{"compound": "Ca4In4SbAs3", "space_group": "R3m", "method": "PBE+D3(BJ)", "calculated gap between filled and empty levels [eV]": 0.000}
{"compound": "In3PAsSb", "space_group": "Imm2", "system": "Sn substituting for Sb, 1 in 5", "method": "hybrid DFT (HSE06)", "calculated gap between filled and empty levels [eV]": 0.000, "net spin moment of the cell [μB]": 1, "largest spin moment on one atom [μB]": 0.106}
{"compound": "KNiPS4", "space_group": "P42/mnm", "system": "neutral P vacancy, 28-atom cell", "method": "WC", "calculated gap between filled and empty levels [eV]": 0.035}
{"compound": "Au2Pb", "space_group": "I41/amd", "system": "neutral Pb antisite on the Au site, 24-atom supercell at -0.8% (001) epitaxial strain", "method": "LDA (VWN)", "calculated gap between filled and empty levels [eV]": 0.000}
{"compound": "HfZrSnSe6", "space_group": "P3m1", "system": "Bi substituting for Se (site 6 of 6), 1 in 24", "method": "hybrid DFT (HSE06)", "remark": "doubtful: the step to a band edge, which was taken from another method's bands, may not hold here", "calculated gap between filled and empty levels [eV]": 0.000}
{"compound": "Ga2NAs", "space_group": "P3m1", "method": "DFT (PBE)", "calculated gap between filled and empty levels [eV]": 0.000}
{"compound": "GeSi9", "space_group": "I-4m2", "system": "neutral Si vacancy (site 3 of 5), 50-atom cell", "method": "DFT (PBEsol)", "remark": "doubtful: a label or description may not fit the structure that was computed", "calculated gap between filled and empty levels [eV]": 0.000}
{"compound": "PbHgSTe", "space_group": "R3m", "system": "neutral S vacancy defect, supercell of 32 atoms", "method": "PBE+D3(BJ)", "calculated gap between filled and empty levels [eV]": 0.000}